DFT results

Crystal; Space group; Case; Functional; Volume [Å³/atom]
Co2ScC; P6222; +2.4% [1-100] uniaxial strain; DFT-PBEsol; 11.2